Simulation summary

rev-vdW-DF2 gives tantalum tetraiodide [P-1] a nearest I–Ta separation of 2.672 Å and a nearest-neighbour Ta-Ta distance of 2.956 Å.